Computed values

rhombohedral GaAu3 (#146) by DFT (PBEsol) -> volume 17 Å³/atom